DFT results

According to r2SCAN molecular dynamics, the recoil ejection of SiH3 from the surface of fully H-terminated Si(110) surface dosed with a further 9.6 H atoms per nm² (1.25 nm² cell, 0 K, one simulation of a 8.292 eV kick along the outward normal to the whole SiH3 unit, which is anchored by 1 Si-Si bond and whose Si sits 2.44 Å below the top atom) has a sphere-integrated magnetic moment on the SiH3 fragment after 7.39 fs of 0.00 μ_B, a sphere-integrated magnetic moment on the SiH3 fragment after 14.99 fs of 0.00 μ_B, a sphere-integrated magnetic moment on the SiH3 fragment after 22.61 fs of 0.00 μ_B, a sphere-integrated magnetic moment on the SiH3 fragment after 29.8 fs of 0.00 μ_B, a sphere-integrated magnetic moment on the SiH3 fragment after 37.55 fs of 0.00 μ_B and a sphere-integrated magnetic moment on the SiH3 fragment after 45.65 fs of 0.00 μ_B.